Calculated properties

| crystal | symmetry | system | experimental value | method | remark | result |
|---|---|---|---|---|---|---|
| ilmenite-type LiNbO3 | - | (10-11) facet, thickness t = 17.3 Å | - | r²SCAN+D3(BJ) | - | surface energy 1.08 J/m² |
| Li2TaNbO6 | R-3, no. 148 | - | - | GGA-PBE | - | formation energy -2.62 eV per atom |
| KI | Fm-3m | (001) surface, 17.5 Å film | - | GGA-PBEsol | - | mean distance to the nearest neighbour 3.480 Å; distance between the film's outermost nuclei 14.08 Å; shortest distance between two atoms 3.456 Å |
| hexagonal Laves phase ScOs2 | - | (10-10) facet, thickness t = 4.5 Å | - | GGA-PBEsol | - | surface energy 2.72 J/m² |
| B2 CoAl | Pm-3m, no. 221 | - | - | GGA-PBEsol | - | density of states within about 0.2 eV of the Fermi level 0.407 states/eV per atom |
| WMo2 | P-3m1, no. 164 | (10-10) facet, thickness t = 11.5 Å | - | GGA-PBEsol | - | work function 4.15 eV |
| rock-salt ScN | Fm-3m, no. 225 | - | formation enthalpy = -75 kcal/mol, or -1.63 eV/atom (298 K) | LAK | doubtful: it includes the strain energy of another functional's geometry | formation energy -2.11 eV per atom |
| SnSi3 | P3m1 | (11-20) surface, 8.0 Å film, hydrogen-capped | - | LDA | - | calculated band gap 1.52 eV |
| GeSi3 | P-4m2, no. 115 | B_Si (next to 4 Si), 1 out of 24 | - | GGA-PBEsol | - | calculated gap between filled and empty levels 0.000 eV |
| TiMoTe4 | Pmn21 | - | - | PET-MAD-S 1.6 (machine-learned potential) | doubtful: it includes the strain energy of another functional's geometry | formation energy -0.45 eV per atom |
| Ga3PAs2 | Imm2 | (010) surface, 11.8 Å film | - | HSE06@PBE | - | electron affinity 3.79 eV |
| Hf3ZrC3N | Pmmm, no. 47 | V_C⁰ (next to 6 Hf), calculated in a cell of 32 atoms | - | revTPSS | - | density of states within about 0.4 eV of the Fermi level 0.208 states/eV per atom |
| B-Ta2O5 | - | (001) facet, thickness t = 5.4 Å | Ta2O5 (phase not stated): electron affinity = 3.2 eV | GGA-PBEsol | - | electron affinity 4.86 eV |
| Al5GaN6 | P31m, no. 157 | (10-10) facet, thickness t = 4.7 Å | - | GGA-PBEsol | - | surface energy 2.48 J/m² |
| Hf2CoAuSn2 | R3m | neutral Hf vacancy (10-fold site), 24-atom cell, from the pure elements | - | GGA-PBEsol | - | formation energy 4.16 eV |
| Sr | Im-3m, no. 229 | - | Sr (Fm-3m): shear modulus = 6.03 GPa; Sr (α (A1), Fm-3m): Young's modulus = 15.7 GPa (298 K) | GGA-PBE | - | density of states within about 0.4 eV of the Fermi level 1.352 states/eV per atom; shear modulus (Hill average) 6.22 GPa; Young's modulus (Hill average) 15.90 GPa; elastic constant C11 13.98 GPa; elastic constant C12 10.96 GPa; elastic constant C44 14.29 GPa |